diamond cubic elemental silicon, interstitial W atom, charge +1, spin 1/2, about C3v symmetry, nucleus: Si with 4 Si at 2.36 to 2.47 Å and 1 W at 2.73 Å, 2.73 Å from the atom with the most spin, mean of 3 alike by HSE06 hybrid DFT (remark: sensitive to the k-mesh; the isotropic part lacks core polarization) -> ²⁹Si isotropic hyperfine coupling constant -10.5 MHz, ²⁹Si anisotropic hyperfine parameter b (with A∥ = a + 2b) -10.3 MHz